compound & space group & case & method & remark & result \\
\hline
NbP & I4$_{1}$md & free-standing 0.66 nm thick (112) film, 6-atomic-layer slab with inequivalent surfaces, ordered Cl overlayer adsorbed on the Nb-terminated top at a coverage of 3.4 atoms nm⁻², current in the [1-10] direction at 300 K & PBEsol on rescaled r2SCAN geometries & not checked against measurements; functionals differ widely on its moments & ballistic electrical conductance per unit width with a rigid -0.2 eV shift of the Fermi level 1.40 G₀/nm; ballistic electrical conductance per unit width with a rigid -0.1 eV shift of the Fermi level 1.99 G₀/nm; ballistic electrical conductance per unit width with a rigid +0.1 eV shift of the Fermi level 3.83 G₀/nm; ballistic electrical conductance per unit width with a rigid +0.2 eV shift of the Fermi level 3.20 G₀/nm \\
MoOCl$_{3}$(ads) → MoCl$_{3}$(ads) + O(ads) on Mo(110) at a CO precoverage of 10.7 nm⁻² & - & simulation cell of 1.12 nm² in the surface plane & RPBE//rev-vdW-DF2 & an adsorbed state may be short-lived; it may split as it lands; the saddle has no imaginary mode on a rigid slab; an earlier saddle may be higher; the reactant is unbound in this method, so this means little & transition-state energy relative to the adsorbed reactant 0.19 eV \\
the aqueous equilibrium [Y(C2H4NO2)(H2O)6]²⁺ + C2H4NO2⁻ ⇌ [Y(C2H4NO2)2(H2O)4]⁺ + 2 H2O & - & ligand, in any protonation state: glycinate & PBE0-D3(BJ)/SMD//B3LYP-D4 with 12 explicit outer waters & the same calculation in ωB97M-V/SMD missed its lab check; the method's mean absolute error on like measurements is 3.3 log units & log10 of the complex formation constant at 25 °C 4.6 \\
cubic Y$_{2}$O$_{3}$ & - & $\mathrm{Si_{Y}}$–$\mathrm{Si_{Y}}$, charge +1, spin 1/2, on the Y site with 6 O at a mean 2.28 Å and the Y site with 6 O at a mean 2.28 Å, about C1 symmetry, nucleus: Si with 4 O at 1.66 to 1.69 Å, part of the defect, 3.78 Å from the atom with the most spin & HSE06 & this charge is never the stable one; the isotropic part lacks core polarization & ²⁹Si A-tensor principal component of least magnitude -22.4 MHz; median-magnitude eigenvalue of A(²⁹Si) -22.5 MHz; largest-magnitude principal component of A(²⁹Si) -24.7 MHz \\
first intermediate in the aqueous oxidation of the Si-Ge bond of SiH(OH)2-GeH3 (a cluster model of SiGe) by H2O2 with F⁻ & - & 3 further explicit waters, etchant at 1 mol/L, its parts already together, multistep oxidation; at this point: adduct & B3LYP-D4/C-PCM & - & Si-Ge bond distance (bond to the leaving group) 2.409 angstrom; internuclear separation R(Si–F) of the new bond 1.789 angstrom; angle subtended at the central atom by the added group and the leaving group 88 degrees \\
t-phase Hf$_{0.5}$Zr$_{0.5}$O$_{2}$ (P42/nmc) with 3.12% Be (cation-site basis) and 1.56% compensating O vacancies (O-site basis) & - & epitaxially strained to the (111) plane of the polar phase at 0% biaxial strain, in its own lowest-energy orientation, single Zr$_{16}$Hf$_{15}$BeO$_{63}$ SQS & HSE06 on r2SCAN+rVV10 geometries & not checked against measurements & offset of the highest occupied level from that of the polar Pca2_1 film, aligned at the anions -0.05 eV; CBO with respect to the polar Pca21 film, aligned at the anions 0.21 eV \\
GeSe in non-crystalline form & - & one Ar atom, at one cell's bottleneck, in a ring of 11 Ge and 5 Se atoms, centred 1.83 Å from the nearest atom of the undisturbed glass, closest contact Ar to Se 3.00 Å & PBE0-D3(BJ) on r2SCAN+rVV10 geometries & not checked against measurements; a learned potential made the glass; the top is approximate, as no saddle converged & E$_{TS}$ − E$_{gas}$ for permeation (TS: highest point of the easiest path through the glass, gas: free-gas reference state) 1.45 eV; migration barrier from the lowest-energy site to the highest saddle point on the most favorable path through the glass 1.26 eV \\
CH3Cl adsorbed on Al/Cu-terminated η2-CuAl(001) (axes b < c < a) & - & - & rev-vdW-DF2 & - & change in zero-point energy upon adsorption 0.02 eV; q$_{Bader}$(ads) -0.08 e; adsorption-induced work function shift Δφ for a surface area of 1.23 nm² per adsorbate -0.61 eV; highest-frequency harmonic mode of the adsorbate 3090 cm^-1 \\
amorphous indium zinc oxide with an atomic In:Zn ratio of 1:1 & - & O atom (bonded to 2 In and 2 Zn; 3.67 Å from the defect) at an O vacancy (charge +2; the missing O was bonded to 2 In and 2 Zn; nearest metals Zn at 2.1 Å, Zn at 2.2 Å, In at 2.3 Å, In at 2.8 Å and In at 3.3 Å) & r2SCAN & such values missed their lab check; a learned potential made the glass & ¹⁷O quadrupole coupling C_Q (eQV_zz/h) 1.50 MHz; electric field gradient asymmetry parameter 0.79 \\
baddeleyite (ZrO$_{2}$) & - & point defect $\mathrm{N_{O}}$, 3-coordinate O site, mean O–Zr bond length 2.09 Å, spin-only moments 1 μB (charge 0) and 0 μB (charge -1), charge -1 in a higher-lying local minimum & HISS & one charge is never the lowest (negative U) & ΔQ (0/-1) 2.23 amu^½ Å; largest atom displacement on changing charge state, 0/-1 0.14 angstrom \\
Pt substituting for Se in free-standing monolayer InSe & - & - & r2SCAN+rVV10 + SOC & such values missed their lab check & trap level E$_{t}$ − E$_{v}$ (0/−) 2.35 eV; trap depth E$_{c}$ − E$_{t}$ (0/−) -0.30 eV; ε(0/-1) − E$_{vac}$ -3.89 eV \\
wurtzite AlN & P63mc & Ce on Al's site, neutral, 1 unpaired electron, 1e20 defects/cm³ & PBEsol (partly with r2SCAN force constants) + T-matrix and Boltzmann transport & the same calculation in r2SCAN missed its lab check; leaves out scattering by the defect's spin or reorientation; sensitive to a small gap between the defect's levels & defect contribution to the mean phonon scattering rate at 2 THz 13 ns⁻¹; defect contribution to the mean phonon scattering rate at 3 THz 750 ns⁻¹; defect contribution to the mean phonon scattering rate at 4 THz 140 ns⁻¹; defect contribution to the mean phonon scattering rate at 6 THz 87 ns⁻¹; defect contribution to the mean phonon scattering rate at 8 THz 120 ns⁻¹; defect contribution to the mean phonon scattering rate at 12 THz 94 ns⁻¹ \\